r²SCAN+rVV10 gives a sheet of PtClBr (two layers, turned 180°, Br over Pt) a calculated electronic band gap of 0.00 eV.
rev-vdW-DF2 predicts that Ca1 F2 I2 Sn1 (P4mm) has a calculated electronic band gap of 2.05 eV.
rev-vdW-DF2 predicts that an ultrathin sheet of I1 N1 Nb1 has a calculated electronic band gap of 0.00 eV.
DFT-PBE predicts that C1 Hf1 Mo1 N1 (P3m1) (periodic 1/1 multilayer) has a calculated electronic band gap of 0.00 eV.
DFT-PBE gives BiRuO3 (R3c) a calculated electronic band gap of 0.00 eV.
DFT-r2SCAN predicts that HfTiN (Pmn21) has a calculated electronic band gap of 0.00 eV.
DFT-PBEsol gives CaBrCl (P21212) (2 + 2 superlattice) a calculated electronic band gap of 4.71 eV.
DFT-PBEsol gives Co3 Si2 (P-6m2) a calculated electronic band gap of 0.00 eV.
PBE+D3(BJ) gives an ultrathin sheet of S2 W1 (bilayer, parallel stacking, S over S) a calculated electronic band gap of 1.67 eV.
GW (G0W0 from PBE) predicts that Nb1 O8 Ta1 Y2 (P1) (periodic 1/1 multilayer) has a calculated electronic band gap of 4.29 eV.
r²SCAN+D3(BJ) predicts that S1 Se2 Te1 Zn4 (P3m1) (periodic 1/1 multilayer) has a calculated electronic band gap of 0.98 eV.
r²SCAN+rVV10 predicts that Nb1 S2 Se2 W1 (P-6m2) (periodic 2/2 multilayer) has a calculated electronic band gap of 0.00 eV.
DFT (LDA) gives an ultrathin sheet of Ge1 Sb1 Sc1 Se4 (bilayer, one layer rotated by 180°, Se directly above Se) (remark: doubtful: the gap is so narrow that the bands may be crossed or inverted) a calculated electronic band gap of 0.07 eV.
PBE0 predicts that zincblende SiGe (F-43m) (periodic 1/1 multilayer) has a calculated electronic band gap of 1.72 eV. In the lab, Si0.5Ge0.5 (alloy, amorphous) shows an optical gap of 1.43 eV (film, hydrogenated a-Si,Ge:H, about 50 at.% Ge, magnetron sputtered, Tauc plot).
PBE+D3(BJ) gives an ultrathin sheet of Sb1 Sc1 Se1 Te2 (double layer, interlayer rotation 180°, Se at the Sc top site) a calculated electronic band gap of 0.26 eV.
RPBE predicts that Ta2SnPbS4 (P-6m2) (2 + 2 superlattice) has a calculated electronic band gap of 0.00 eV.
DFT-r2SCAN predicts that HfTiZr2N4 (P-6m2) (1 + 1 superlattice) has a calculated electronic band gap of 0.00 eV.
HSE06@PBE gives an ultrathin sheet of Pt1 S2 (bilayer, parallel stacking, S over S) a calculated electronic band gap of 2.12 eV.
PBE0@PBE predicts that an ultrathin sheet of Hf1 S1 Se1 (2L, parallel, top-layer S over bottom-layer Se) has a calculated electronic band gap of 2.07 eV.
optB88-vdW gives C1 Ge1 Pb2 (R3m) a calculated electronic band gap of 0.00 eV.
HSE06@PBE predicts that Al2 Cs1 F8 K1 (P-4m2) (periodic 2/2 multilayer) has a calculated electronic band gap of 8.90 eV.
DFT-PBEsol gives Pb2 S1 Se1 Sn2 Te2 (P4/mmm) (periodic 1/1 multilayer) a calculated electronic band gap of 0.00 eV.
DFT-PBEsol gives O6 Sr2 Ti1 Zr1 (P4/mmm) (periodic 1/1 multilayer) a calculated electronic band gap of 1.84 eV.
DFT-PBE predicts that Hf1 Zr1 (P-6m2) (periodic 3/3 multilayer) has a calculated electronic band gap of 0.00 eV.